r2SCAN meta-GGA gives HfTiSb(112) (space group I4/mmm, no. 139) a γ_surf of 1.40 J/m².
r2SCAN meta-GGA predicts that Ca5Al6V4O24(22-1) (space group C2, no. 5) has a γ_surf of 0.83 J/m².
r2SCAN meta-GGA predicts that chalcopyrite ZnSiAs2(100) has a γ_surf of 0.91 J/m².
r²SCAN+rVV10 predicts that CaCo2O4(110) (space group P2/m, no. 10) (NSP calculation) has a γ_surf of 1.87 J/m².
r²SCAN+U predicts that CaLa3Al6Th2O18(10-14) (space group P321, no. 150) has a γ_surf of 1.39 J/m².
r²SCAN+rVV10 gives B3S3Cl3(11-20) (space group P63/m, no. 176) a γ_surf of 0.11 J/m².
r2SCAN meta-GGA predicts that Pt14CuGe(12-2) (space group P2, no. 3) has a γ_surf of 1.57 J/m².
r2SCAN meta-GGA predicts that Hf5Ge4(101) (space group Pnma, no. 62) has a γ_surf of 1.68 J/m².